First-principles data

With ωB97M(2) with measured sublimation enthalpies, we obtain for the reaction NiCp2(g) + 10 O2(g) → Ni(s) + 10 CO2(g) + 5 H2(g) (remark: the same calculation in ωB97M-V missed its lab check) an enthalpy change of the reaction at 298 K of -42.70 eV.

Calculations on the reaction 5 Mo((CH3)3CN)2(N(CH3)2)2(g) + 3 SiHCl3(g) → Mo5Si3(s) + 15/2 CH3C(CH2)CH3(g) + 10 CH3NCH2(g) + 10 HCN(g) + 12 H2(g) + 9 HCl(g) with ωB97M-V with measured sublimation enthalpies and rev-vdW-DF2's formation energy of the solid (remark: this method missed its lab check) yield an enthalpy change of the reaction at 298 K of 26.67 eV.

Calculations on the reaction Cu(acac)2(g) + 2 AlH3(N(CH3)3)(g) → Cu(s) + 2 AlH2(acac)(g) + 2 N(CH3)3(g) + H2(g) (acac: acetylacetonate) with ωB97M(2) with measured sublimation enthalpies (remark: the same calculation in ωB97M-V missed its lab check) yield an enthalpy change of the reaction at 298 K of -3.20 eV.